When CuTaO3F (P-1) (absolute temperature 300 K) is calculated with r2SCAN, the median speed of heat-carrying phonons along the lowest-κ direction is 1.3 km s⁻¹ and the median relaxation time of heat-carrying phonons along the lowest-κ direction is 10 ps.

We ran r2SCAN on Ba3IrO6 (C2/m) and found that its percent change in lattice parameter a per 1% change in volume is 0.30, its relative change in lattice constant b (%) for a volume expansion of 1% is 0.38 and its percent change in lattice parameter c per 1% change in volume is 0.24.

We ran HSE06+SOC on electrons in Ag3(SeO4)F (P-43m) and found that its peak τ-scaled power factor σS²/τ at 300 K is 2.5 ×10¹⁰ W/(m K² s), its peak τ-scaled power factor σS²/τ at 600 K is 7.0 ×10¹⁰ W/(m K² s) and its peak τ-scaled power factor σS²/τ at 900 K is 13 ×10¹⁰ W/(m K² s).

We ran r2SCAN on AgMgCr4Se8 (F-43m) (absolute temperature 600 K) and found that its frequency ω at which the normalized cumulative κ_L of 100 nm grains reaches 50% is 41 cm-1 and its frequency ω at which the normalized cumulative κ_L of 100 nm grains reaches 90% is 111 cm-1.

When Ba3Si2P4 (C2/c) (absolute temperature 300 K) is calculated with r2SCAN+rVV10, the lattice thermal conductivity along the a axis within a single 100 nm grain is 1.0 W/(m·K), the lattice thermal conductivity along the b axis within a single 100 nm grain is 0.80 W/(m·K) and the single-grain lattice thermal conductivity κ_l (c axis, 100 nm grain) is 0.86 W/(m·K).

We ran r2SCAN+rVV10 on Sr2ZnBiAs (P2_1/m) (absolute temperature 300 K) and found that its 3rd-order/2nd-order force ratio in percent for thermal displacements with classical statistics is 21, its four-phonon scattering as a percentage of all scattering of heat-carrying phonons is 10 and its coherence contribution to lattice thermal conductivity in percent is 6.

When MgGaVO4 (P4_122) (absolute temperature 600 K) is calculated with r2SCAN+U, the phonon frequency below which 50% of the heat is carried is 86 cm-1 and the phonon frequency below which 90% of the heat is carried is 174 cm-1.

We ran r2SCAN on Zr(AsO4)F (C2/m) (absolute temperature 300 K) and found that its κ_lat is 4.7 W/(m·K), its lattice thermal conductivity without isotope scattering is 4.7 W/(m·K), its phonon thermal conductivity κ_ph in grains of size 100 nm is 3.6 W/(m·K), its lattice thermal diffusivity is 2.0 mm²/s, its volumetric specific heat at constant volume is 2.35 MJ/(m³ K) and its anharmonic phonon linewidth as a percentage of phonon frequency (weighted by heat capacity) is 2.8.

When electrons in CuAlSnS4 (Imma) is calculated with HSE06+SOC, the absolute Seebeck coefficient S(T = 300 K) at doping level N = 1e+18 cm⁻³ is -478 uV/K, the absolute Seebeck coefficient S(T = 300 K) at doping level N = 1e+19 cm⁻³ is -283 uV/K, the absolute Seebeck coefficient S(T = 300 K) at doping level N = 1e+20 cm⁻³ is -105 uV/K and the absolute Seebeck coefficient S(T = 300 K) at doping level N = 1e+21 cm⁻³ is -24 uV/K.

We ran r2SCAN and r2SCAN+rVV10 on Ba3B2S6 (C2/c) and found that its max. polar LO freq. is 873 cm-1.

When RbErZnTe3 (Cmcm) is calculated with r2SCAN+rVV10, the Rb-projected mean phonon frequency is 68 cm-1, the Er-projected mean phonon frequency is 91 cm-1, the Zn-projected mean phonon frequency is 130 cm-1 and the Te-projected mean phonon frequency is 101 cm-1.

When VP2O7 (C2/c) (absolute temperature 300 K) is calculated with r2SCAN+U, the phonon frequency below which 50% of the heat is carried is 69 cm-1 and the phonon frequency below which 90% of the heat is carried is 344 cm-1.